Simulation summary

monoclinic hafnium dioxide, interstitial Hf, charge +2 / DFT (r2SCAN) / Hf Bader charge (one atom, 0.0 Å from the defect center) 1.95 e / average Bader charge of 4 O atoms 2.1 Å from the defect center -1.32 e / O Bader charge (one atom, 2.2 Å from the defect center) -1.36 e / O Bader charge (one atom, 2.4 Å from the defect center) -1.37 e / O Bader charge (one atom, 2.5 Å from the defect center) -1.36 e / Hf Bader charge (one atom, 2.5 Å from the defect center) 2.34 e